At the r2SCAN level, Pd2ZrAl [P6_3/mmc, No. 194] shows a formation energy from the elements of -0.9 eV/atom.

At the r2SCAN level, ZnAuF6 [R-3, No. 148] shows a formation energy from the elements of -1.6 eV/atom.

At the r2SCAN level, BaAg3Au [I4mm, No. 107] shows a formation energy from the elements of -0.3 eV/atom.

At the r²SCAN+rVV10 level, BaSrCdSb2 [Cmc21] shows a formation energy from the elements of -1.1 eV/atom.

According to r2SCAN, Nb2FeNi9 [P4/mmm, No. 123] has a formation energy from the elements of -0.2 eV/atom.

At the r2SCAN level, LaNiPtSn2 [P2_1/m, No. 11] shows a formation energy from the elements of -0.8 eV/atom.

According to r2SCAN, LiRuIn2 [Fm-3m, No. 225] has a formation energy from the elements of -0.2 eV/atom.

At the r²SCAN+rVV10 level, Y3InTe6 [Cmc2_1, No. 36] shows a formation energy from the elements of -1.3 eV/atom.